Simulation summary

We ran r²SCAN with HSE06 band edges on a Cu-on-As antisite in rhombohedral Hg3Cu6As4S12 (R3, rhombohedral) (9b site (0.17, 0.12, 0.99), under growth conditions most favorable to the defect) (remark: further charges may be stable) and found that its formation energy E_f of the defect with charge -1 for a Fermi level at the top of the valence band is 1.27 eV, its formation energy E_f of the defect with charge -2 for a Fermi level at the top of the valence band is 2.25 eV, its formation energy E_f of the defect with charge -3 for a Fermi level at the top of the valence band is 3.85 eV and its formation energy E_f of the defect with charge -4 for a Fermi level at the top of the valence band is 4.88 eV. We ran r²SCAN with HSE06 band edges on P on S's site in Sc2S3 (C2/m) (site 8j at 0.25 0.34 0.76, in the growth that favours it most) and found that its formation energy E_f of the defect with charge +3 for a Fermi level at the top of the valence band is 0.17 eV, its formation energy E_f of the defect with charge +2 for a Fermi level at the top of the valence band is 0.79 eV, its formation energy E_f of the defect with charge 0 for a Fermi level at the top of the valence band is 1.73 eV and its formation energy E_f of the defect with charge -1 for a Fermi level at the top of the valence band is 2.47 eV. When a Li substitutional on Ca in monoclinic NaCaSiO4H (P21, monoclinic) (in the growth regime where the defect forms most readily) is calculated with r²SCAN with HSE06 band edges (remark: further charges may be stable), the formation energy E_f of the defect with charge 0 for a Fermi level at the top of the valence band is 1.69 eV and the formation energy E_f of the defect with charge -1 for a Fermi level at the top of the valence band is 3.64 eV. When an O substitutional on F in triclinic SrSb2F12 (P-1, triclinic) (2i site, fractional coordinates 0.44, 0.79, 0.09, growth regime where this defect forms most readily) is calculated with r²SCAN+rVV10 with HSE06 band edges, the formation energy E_f of the defect with charge 0 for a Fermi level at the top of the valence band is 1.98 eV and the formation energy E_f of the defect with charge -1 for a Fermi level at the top of the valence band is 6.14 eV.